crystal	space group	system	functional	remark	mean transverse strain [%]
In2MgS4	P63mc	-1% [1-100] uniaxial strain	r2SCAN+D3(BJ)	-	0.387
As2O6Ra	P-31m	+1.6% [1-100] uniaxial strain	HSE	-	-0.451
FeMn3Ni3	R3m	+1.6% [0001] uniaxial strain	r²SCAN	-	-0.302
Al6CoCu3	P3m1	-1% [1-100] uniaxial strain	r²SCAN	-	0.220
TiCo5Al4	P4/mmm	+2% uniaxial strain along [110]	GGA-PBEsol	-	-0.416
Al4Co4Ir2NiPtTi4	I-42m	+2% [001] uniaxial strain	r²SCAN	-	-0.662
As4Ba3Cu2Mg2	P-3m1	+1% [11-20] uniaxial strain	HSE	-	-0.172
Bi4Se3Te3	R3m	+1.6% [11-20] uniaxial strain	HSE06+D3	-	-0.524
EuGe2-type BaSi2	-	-0.8% [11-20] uniaxial strain	r²SCAN	-	0.228
Co3Nb2Pt	R-3m	-1% [1-100] uniaxial strain	r²SCAN	-	0.301
AsCd6Cs3P5Rb3	P31m	-1.5% [1-100] uniaxial strain	HSE	-	0.364
Ta2Ir	I4/mmm	-1% uniaxial strain along [001]	r²SCAN	-	0.417
CdIn2O6Si	R3	+1.5% [0001] uniaxial strain	r²SCAN	-	-0.324
stannite Cu2S4SnZn	-	+2.25% [110] uniaxial strain	HSE	-	-0.643
Au2FeIn	Pmmm	+3% [100] uniaxial strain	GGA-PBEsol	-	-1.107
CHf2In MAX phase	-	-3% [1-100] uniaxial strain	r²SCAN	-	0.619
CuBi2S3F	P21/m	+1% uniaxial strain along [010]	GGA-PBEsol	doubtful: the cells may differ in a second way, such as a distortion that only some of them made, so their differences needn't come from the stated change	0.536
chalcopyrite AgAlSe2	-	+1% [001] uniaxial strain	HSE	-	-0.393
K2NiF4-type O4SnSr2	I4/mmm	-2% [110] uniaxial strain	HSE	-	0.545
gamma-AlTi	-	+1.5% [110] uniaxial strain	r²SCAN	-	-0.438
Pb3Se2SnTe2	P4/mmm	-0.75% [110] uniaxial strain	r²SCAN	-	0.050
PoZr	P63/mmc	+0.5% [1-100] uniaxial strain	r²SCAN	-	-0.157
Bi8Te3	R-3m	-1% [0001] uniaxial strain	r2SCAN+D3(BJ)	-	0.244
Cl2FLa	R3m	+0.5% [1-100] uniaxial strain	HSE06+D3	-	-0.221
Cu2Ga2HfZr	P-6m2	-0.5% [0001] uniaxial strain	r²SCAN	-	0.155
Co4Fe4MnNi	P4mm	-1.5% [110] uniaxial strain	GGA-PBEsol	-	-0.319
Co3CuTaTi	R3m	+2.4% [0001] uniaxial strain	r²SCAN	-	-0.633
EuAgTeF	P4/nmm	+3% uniaxial strain along [110]	GGA-PBEsol	-	-1.095
alpha-cristobalite GeO2	P41212	-2.4% [110] uniaxial strain	GGA-PBEsol	-	0.503
S7SeSn3Ti	R3m	+1% [0001] uniaxial strain	HSE	-	-0.215
CuMnRbTe2	I-4m2	+1.2% [001] uniaxial strain	HSE	-	-0.226
Ge2P2Sr	R-3m	-1.5% [0001] uniaxial strain	r2SCAN+rVV10	-	0.285